Scandium at the hafnium position (Sc_Hf) (site 3 of 3) in NiCo₄Hf₅ (P4/mmm, #123) (with 20% scandium) was studied in RPBE, where its spin polarisation in the vicinity of the Fermi level equals 4.82 %.
Within PBE, manganese at the iron position (Mn_Fe) in NiPt₂Fe (P4/mmm, #123) (with 25% manganese) is found to have a spin polarisation in the vicinity of the Fermi level of -33.84 %.
Within PBE+D3(BJ), a sheet of TiVS4 (P2/m) (1 layer) (remark: doubtful) is found to have a spin polarisation in the vicinity of the Fermi level of 26.04 % and a largest single-site spin moment (m_max) of 0.437 μB.
Within PBE, a (101)-oriented Fe₂KAs₂ surface (I4/mmm, #139) (3.6-Å-thick slab) is found to have a spin polarisation in the vicinity of the Fermi level of -74.09 % and a largest single-site spin moment (m_max) of 2.157 μB.
Within PBE, a substitutional iron atom (Fe_Ag) in elemental silver (Ag) (Fm3̄m, #225) (1/27 substitution) is found to have a spin polarisation in the vicinity of the Fermi level of -26.09 %, a M_tot per cell of 2.491 μB and a largest single-site spin moment (m_max) of 2.918 μB.
Within PBE, a neutral selenium vacancy (V_Se) (site 2 of 4) in Ga₄FeAgSe₈ (C2, #5) (28-atom supercell) is found to have a spin polarisation in the vicinity of the Fermi level of -70.62 %, a M_tot per cell of 8 μB and a largest single-site spin moment (m_max) of 3.113 μB.
Within PBEsol, a (112̄0)-oriented CuCo surface (P6̄m2, #187) (8.6-Å-thick slab) (remark: doubtful) is found to have a spin polarisation in the vicinity of the Fermi level of -60.69 %.
a (110)-oriented L10 FeNi surface (8.7-Å-thick slab) was studied in PBEsol (remark: doubtful), where its spin polarisation in the vicinity of the Fermi level equals -53.21 %.